Simulation summary

formula	symmetry	case	experimental value	method	remark	result
RuIrGeSi	P4mm	(110) surface, 10.3 Å film	-	PBEsol	-	average nearest-neighbor distance 2.496 Å; height difference between the highest and lowest nuclei in the film 8.576 Å; shortest interatomic distance 2.407 Å
PdRb2C2	P-3m1	(11-20) surface plane, film thickness 5.5 Å	-	PBE	-	conduction band minimum below the vacuum level 0.71 eV
ordered Sc0.5In0.5N	P4/mmm	neutral V_N (next to 2 In and 4 Sc), 32 atoms per supercell, pure elements as reference	-	PET-OMat-S (machine-learned potential)	-	E_form 2.32 eV
ordered Sn0.5Si0.5O2	C222_1	Ga_Si, 1/4 substitution	-	PBE	-	total magnetization of the cell 1.001 Bohr magnetons; maximum spin magnetic moment on a single atom 0.174 Bohr magnetons
InAgAu3	P3m1	-	-	PBE	without LO-TO splitting	ω_max(Γ) 144 cm^-1
Sr2Zr2Ir4Ga	C2/m	-	-	r2SCAN	doubtful: it includes the strain energy of another functional's geometry	formation enthalpy -0.56 eV/atom
BaSnF4 (barium tetrafluorostannate)	P4/nmm	sheet, 2 monolayers	-	PBE+D3(BJ)	-	conduction band minimum below the vacuum level 2.12 eV
rhombohedral boron nitride	-	sheet, 3 monolayers	BN (cubic, F-43m): electron affinity -0.3 eV	LDA	doubtful	conduction band minimum below the vacuum level 1.76 eV
Zn3SiSe	P3m1	-	-	rev-vdW-DF2	-	volume per atom 19.8 Å³/atom
tetragonal Cu3Ba2YO6	-	(101) surface plane, film thickness 7.4 Å	-	PBE	-	electronic density of states near the Fermi level (within about 0.2 eV) 0.586 states/eV per atom
Co2Zr	Fd-3m	Nb_Zr, 1/8 substitution	-	SCAN	-	electronic density of states near the Fermi level (within about 0.4 eV) 1.206 states/eV per atom
Ca4PSbO	I4mm	-	-	PBEsol	-	elastic stiffness c13 27.98 GPa; elastic stiffness c33 93.59 GPa; elastic stiffness c44 34.53 GPa
2H-tungsten diselenide	-	neutral V_W, 24-atom supercell	-	B3LYP	doubtful: the moment doesn't fit the electron count, so bands are partly filled on this k-mesh	calculated E_gap (HOMO-LUMO) 0.000 eV; total magnetization of the cell 1.5 Bohr magnetons; maximum spin magnetic moment on a single atom 0.152 Bohr magnetons
TlPd5As	P4/mmm	neutral Tl_Pd (12-fold site), 28-atom supercell	-	r2SCAN	-	average outward movement of the atoms coordinating the defect site 0.045 Å; max. displacement of host atoms 0.139 Å
In3GaSe3S	-	sheet	-	LDA	doubtful	ionization potential 5.98 eV
MnS2 (manganese disulfide)	Pa-3	(001) surface plane, film thickness 10.9 Å	-	PBEsol	-	E_surf 1.19 J m⁻²
GeSSe	P-3m1	In substituting for Ge (next to 6 S), 1 in 8	-	WC	doubtful	electronic density of states near the Fermi level (within about 0.4 eV) 0.289 states/eV per atom
PtPd5Si3	Amm2	-	-	PBE	-	lattice parameter a 3.575 Å; b-axis length 11.21 Å; unit-cell edge length c 6.527 Å; mass per unit volume 10.31 g/cm3; average nearest-neighbor distance 2.470 Å; shortest interatomic distance 2.406 Å
GaAl2In3Se6	Cm	-	-	PBE+D3(BJ)	-	mass per unit volume 5.478 g/cm3; average nearest-neighbor distance 2.564 Å; lattice parameter a 11.40 Å; b-axis length 3.944 Å; unit-cell edge length c 13.54 Å; angle β between the conventional lattice vectors a and c 110.3 deg
Al2In2PAs2Sb	Pmm2	-	-	PBE	doubtful	hole conductivity effective mass (directional harmonic mean) 0.350 m_0
face-centered cubic aluminum	-	(001) surface plane, film thickness 10.1 Å	-	PBE	-	electronic density of states near the Fermi level (within about 0.2 eV) 0.482 states/eV per atom
Ga4SeS3	Cm	sheet, 2 layers	-	PBEsol+D3	doubtful	conduction band minimum below the vacuum level 3.76 eV
ordered AlP0.5As0.5	R3m	(11-20) surface plane, film thickness 3.9 Å	-	PBE	-	conduction band minimum below the vacuum level 3.87 eV
Pb2SiGeO8	Pm	-	-	PW91	-	conduction-band effective mass 0.28 m_0